- a-SiO2 (4.1 F/nm²), etch step (*O)2SiF2 + HF(g) + H2O(g) → (*O)SiF3 + *OH + H2O(g) (HF breaking the Si-O back bond, with H2O as the proton's relay), at the Si that starts bonded to F at 1.56, F at 1.58, O at 1.60 and O at 1.61 Å, whose 1.61 Å bond breaks, 1.45 nm² cell: r2SCAN+rVV10 (remark: one patch of a glass that a learned potential made; one site of one small amorphous model; the surface is metastable, as it has a lower form) change in outward dipole moment per cell after the reaction step and removal of any gaseous product, relative to the surface before the step 0.09 e Å
- Ru(0001)-p(2×2)-O (θ = 1/4, hcp sites), N atom (bonded to 2 C and Zr; one of 2 alike) of intact adsorbed Zr(NMe2)4, coverage 0.99 per nm²: r2SCAN ΔSCF on r2SCAN+rVV10 geometries (remark: not checked against measurements; the hole is probably overscreened in this small cell) N 1s binding energy plus the adsorbate-free surface's work function, minus the 1s binding energy of N bonded to 2 C and Zr in gas-phase Zr(NMe2)4 0.00 eV, final-state (screening) part of the N 1s shift (relative to N bonded to 2 C and Zr in gaseous Zr(NMe2)4, after adding the adsorbate-free surface's work function) -1.64 eV
- metal-ferroelectric-metal stack of (001)-oriented P4mm PbZr0.5Ti0.5O3 and Al(001) electrodes at zero bias, 17 cation planes thick, ending in PbO, ordered alloy, fcc Al strained to fit the film, abrupt single-domain model, at the interface that the polarization points toward: r2SCAN+rVV10 (remark: not checked against measurements; an electrode reconstructed) film–electrode spacing, measured from the outermost cations to the first electrode plane 2.47 Å, buckling Δz of the first electrode plane 1.09 Å, Bader charge summed over the near half of the electrode, per interface area 2.22 e/nm², average net charge on the film's outermost oxygen atoms from Bader analysis -1.33 e, maximum protrusion of film oxygen beyond the film's outermost cations -0.15 Å
- amorphous MoO3 with an OH density of 4.1 nm⁻², as a model of native Mo oxide, reaction Ru(C6H6)(chd) → Ru(C6H6)* + chd (Ru(C6H6)(chd) = (benzene)(1,3-cyclohexadiene)ruthenium), 1.46 nm² cell: rev-vdW-DF2//r2SCAN+rVV10 (remark: not checked against measurements; one patch of a glass that a learned potential made) ΔE_rxn (separated reactants → separated products) -0.30 eV
- amorphous InGaZnO4 surface with OH at an areal density of 6.9 nm⁻², surface Ga atom (bonded to 3 O, and to N of the adsorbate; 1.0 Å below the adsorbate-free surface's top heavy atom) beside the adsorbed product of the step O-H* + Ti(NMe2)4 → O-Ti(NMe2)3* + HNMe2, coverage 0.86 per nm²: PBEsol ΔSCF on r2SCAN+rVV10 geometries (remark: its lab check passed, but had no case like this; one small patch, and a learned potential made the glass; the surface is metastable, as it has a lower form; the product may have lower forms) binding energy offset of the gallium 2p3/2 photoemission peak from the substrate's own peak 0.19 eV
- hydrogen-covered germanium (001)-2×1 surface with its in-plane lattice parameter changed by −1.5%, reaction H* + H* → H2(g) (recombinative desorption) at the two atoms of one dimer (Ge-H and Ge-H), 2.48 nm² cell: rev-vdW-DF2//r2SCAN+rVV10 (remark: r2SCAN+rVV10 missed its lab check on barriers) activation energy Ea 1.88 eV, reverse barrier from the adsorbed products 0.98 eV
- H⁻ + PCl2 dissociation channel of isolated PHCl2⁻: ωB97M-V//ωB97X-D3(BJ) (remark: not checked against measurements) dissociation energy D_0 3.55 eV
- aqueous cleavage of the Si-H bond of Si-H on the dimer of a nine-atom cage cut from Si(100) and capped with H (a cluster model of silicon) by F⁻, 3 further explicit waters, etchant at 1 mol/L, associative path: ωB97M-V/C-PCM//B3LYP-D4 (remark: this method missed its lab check; the change with temperature is unreliable; B3LYP-D4 and ωB97M-V disagree, so the saddle may be misplaced; a lower path may exist) log10 of the per-bond transition state theory rate in s⁻¹ at 80 °C in 1 M etchant -10.0
- reaction cyclo[C(CH3)(Si)CHCHCHCH]* → (MeCp)* + Si* on Si-terminated PtSi(011) (axes b < a < c): rev-vdW-DF2 (remark: this method missed its lab check) Ea from the adsorbed reactant 0.75 eV
- gas-phase dissociative electron attachment e⁻ + Ni(CO)3(CNMe) → Ni(CO)3⁻ + CNMe, CNMe: methyl isocyanide: PBE0-D3(BJ)//ωB97X-D3(BJ) (remark: not checked against measurements; the double hybrid and the other functionals disagree) reaction threshold energy from thermochemistry at 0 K 0.06 eV
- w-AlN:Sc with Sc at 16.7% of cation sites, (0001) film at -2% biaxial strain, one quasi-random Al40Sc8N48 cell: DFT-LDA (remark: not checked against measurements) lattice parameter a 3.100 Å, c 5.043 Å
- ferroelectric orthorhombic HfO2, N-Si pair (N_O–Si_Hf), in its lowest form at each charge: hybrid DFT (HSE06) (remark: a charge isn't stable at this strain; not checked against measurements) ΔE_form (+2% biaxial strain, (001) plane, q = +1, EF at VBM) -48 meV
- reaction Mo(N(CH3)2)3* → Mo(N(CH3)2)2* + N(CH3)2* on Mo(110): RPBE//rev-vdW-DF2 (remark: this method puts whole depositions too far uphill) reaction energy relative to isolated adsorbed species, without coadsorbate interactions -0.64 eV
- gas-phase dissociative electron attachment e⁻ + BH2(SMe) → BH(SMe)⁻ + H: r2SCAN-D4//ωB97X-D3(BJ) (remark: not checked against measurements) reaction threshold energy from thermochemistry at 0 K 3.68 eV
- surface decomposition of Al(C2H5)3F* to Al(C2H5)3* + F* on the Al termination of RuAl(100): r2SCAN+rVV10//rev-vdW-DF2 (remark: this method puts whole depositions too far uphill) reaction energy relative to isolated adsorbed species, without coadsorbate interactions 0.05 eV
- Al(C2H5)2Cl* fragmentation step giving Al(C2H5)Cl* + C2H5* on a NiAl(110) slab with an Al/Ni mixed termination: harmonic transition-state theory on RPBE//rev-vdW-DF2 log10(kf/s⁻¹) at 200 °C 8.0, log10(kf/s⁻¹) at 300 °C 8.7, log10(kf/s⁻¹) at 400 °C 9.2, lg(k_rev/s⁻¹) at 300 °C, site-normalised, unit coverages 8.9, log10 of the reaction probability per incident gas molecule at 300 °C -7.3
- oxidation of the Ga–P bond in the GaP cluster model GaCl2(H2O)-PH2 by H2O2 in aqueous solution, 3 further explicit waters, etchant at 1 mol/L, multistep oxidation: ωB97M-V/C-PCM//B3LYP-D4 (remark: this method missed its lab check; in ωB97M-V/SMD it lies below a neighboring minimum, so is no barrier from that side; includes the metal's uptake of water; the metal may hold too few waters) free energy of the hydrogen-transfer transition state TS2 with respect to the isolated reactants at 25 °C -325.4 kJ mol⁻¹
- a free-standing (110) film of 10 cation layers cut from rock salt (Fm-3m) MgO, 2×2 cell, with 2 × (O replaced by 2 F) on each face per 50 Å² cell: r2SCAN+rVV10 (remark: not checked against measurements; the k-mesh can miss a band edge) ionisation energy (mean of both faces) 7.31 eV, electron affinity referenced to the mean vacuum level of the two surfaces 2.78 eV, theoretical band gap (counting any surface states) 4.53 eV
- gaseous GeCl2(SMe2)⁻, doublet, in loosely held pieces, anion of: dichloro(dimethyl sulfide)germanium: ωB97X-D3(BJ) minimum Ge-Cl distance 2.317 Å, r(Ge-S) 5.340 Å
- hydrolysis of the Ge–Si bond in the SiGe cluster model GeH(GeH3)(SiH3)-SiH3 by H2O in aqueous solution, 3 further explicit waters, in pure water, direct path with no adduct: ωB97M-V/C-PCM//B3LYP-D4 (remark: this method missed its lab check) relative Gibbs energy of the pre-reactive complex (25 °C, separated reactants as zero) 32.4 kJ mol⁻¹, G(TS1) − G(separated reactants) for Ge-O formation and Ge-Si cleavage at 25 °C 210.1 kJ mol⁻¹, relative free energy of the post-cleavage intermediate carrying a new group on its center (25 °C, sum of isolated reactants set to zero) 208.4 kJ mol⁻¹, Gibbs free energy of the product complex relative to the separated reactants at 25 °C 41.5 kJ mol⁻¹
- gaseous PtCl(CO)2⁺, singlet, cation of: dicarbonylchloroplatinum: ωB97X-D3(BJ) r(Pt-Cl) 2.186 Å, smallest platinum–carbon internuclear separation (central atom to ligand) 1.851 Å, maximum Pt–C distance (central atom to ligand) 1.968 Å, carbon–platinum–carbon angle 92 °, smallest ∠(C–Pt–Cl) 98 °, maximum C-Pt-Cl angle 170 °
- wurtzite Al0.75Sc0.25N carrying Zn on the cation sublattice at 8.33% site occupancy and O on the anion sublattice at 8.33% site occupancy, stress-free, one quasi-random Al32Sc12Zn4N44O4 cell, single domain: DFT-LDA (remark: the same calculation in r2SCAN+rVV10 missed its lab check) piezoelectric strain coefficient d33 21.5 pm/V, piezoelectric strain coefficient d31 -7.9 pm/V, piezoelectric strain coefficient d15 -3.2 pm/V, effective piezoelectric coefficient d33,f of a clamped film along c 11.90 pm/V
- Ir (Fm-3m), (211) surface, 15.7 Å slab, relaxed in the 1×1 cell, cut between atomic planes 0.78 Å apart, for the Ir atom 0.72 Å below the outermost atom: DFT (r2SCAN) outward displacement from the ideal bulk position -0.08 Å, in-plane displacement from the bulk position 0.01 Å, Bader charge -0.01 e, nearest-neighbor Ir-Ir distance 2.629 Å
- amorphous indium gallium zinc oxide with an atomic ratio of In:Ga:Zn = 1:1:4, Zn atom (bonded to 4 O; 3.82 Å from the defect) at an O vacancy holding one H (charge -1; as H on metal; the missing O was bonded to 1 In, 1 Ga and 2 Zn; nearest metals Zn at 1.6 Å, In at 1.6 Å, Zn at 2.1 Å, Zn at 2.4 Å and Ga at 2.9 Å): DFT (r2SCAN) (remark: not checked against measurements; a learned potential made the glass; it may ionize in a larger cell; metals trap two of the electrons, and in HSE06 such forms are almost never as stable as charge +1; without the cell's charged background, about 0.2 eV higher per unit of positive charge; with the core hole its sign may differ) ΔEB(Zn 1s, initial state) with respect to the pristine-film Zn average -0.17 eV, initial-state chemical shift of the Zn 1s XPS binding energy from the same atom's defect-free value 0.02 eV
- otherwise Cl-terminated Si(001)-(2×1), reaction SiCl4(g) → SiCl3* + Cl* (dissociative adsorption) at the two atoms of one dimer (bare Si and bare Si), 2.36 nm² cell: r2SCAN+rVV10 Si-Si distance at the transition state (a bond that the reaction forms) 3.18 Å, TS bond length of the new Cl-Si bond 2.24 Å, TS bond length of the scissile Si-Cl bond 2.28 Å
- otherwise H-covered 4H-SiC(11-20), gain peak (mostly the Si-H stretch of SiH3 bonded to C; the lower in wavenumber of 2 such) in the infrared difference spectrum (after less before, reacting groups only, field normal to the surface, 20 cm-1 line width) of the step SiH4(g) → SiH3* + H* (at two bonded surface atoms (bare Si and bare C)), 1.1 nm² cell: r2SCAN+rVV10 (remark: the product may have lower forms) ω_harm 2187 1/cm
- HfSiO4 (I41/amd), interstitial Mg: G0W0@r2SCAN + r2SCAN relaxation energies (remark: a lower state may be missing; the carriers may be the host's own; the host's gap may be too narrow; the carriers probably lie mostly on the host's atoms; not converged with the cell's size; not checked against measurements) E(+2/0) - E_VBM 5.81 eV
- cubic N1 Ti1 (#225), S bound to the Ti vacancy, S next to 2 N, including the vacancy's formation, S taken from S2 gas, removed Ti referred to the pure element: RPBE on rescaled r2SCAN geometries (remark: not checked against measurements) energy of solution ΔE_sol (ZPE not included) 7.38 eV, E_sol incl. r2SCAN ZPE 7.43 eV
- AlF3 (bulk) (R-3c), etch reaction AlF3(s) + HI(g) → AlF2I(g) + HF(g): rev-vdW-DF2//r2SCAN+rVV10 (remark: only r2SCAN+rVV10 has a lab check's verdict) overall reaction energy per removed atom 3.18 eV
- (In, Li) co-doped anatase TiO2 (1 In_Ti + 1 Li_i in 8 f.u.), lowest arrangement found, stress-free, space group Cm, the ideal anatase cell's axes a ≤ b: DFT (PBEsol) (remark: not checked against measurements; the cell is polar, so this may be a frozen ferroelectric's response; includes local shifts around the defects) formal-charge ionic polarization 4.8 μC cm⁻²
- self-trapped-hole peroxide state (q = +2) in a-In-Ga-Zn-O with In:Ga:Zn = 3:2:1, mean over sites at the top of the valence band: DFT (r2SCAN) (remark: a learned potential made the glass; not checked against measurements, and a related check on crystals missed) E_CBM - E(+2/0) 1.37 eV, E(+2/0) - E_VBM -0.01 eV
- w-AlN, P atom occupying a N lattice site (P_N), charge +3, spin 1/2, about C1 symmetry, nucleus: Al with 3 N at 1.83 to 1.85 Å and 1 P at 2.51 Å, 2.51 Å from the atom with the most spin: r2SCAN on HSE06 geometries (remark: a lower, rearranged state exists) e²qQ/h of ²⁷Al 20.3 MHz, ∫(ρ↑ − ρ↓) dV over the atom's Voronoi cell 0.057 electrons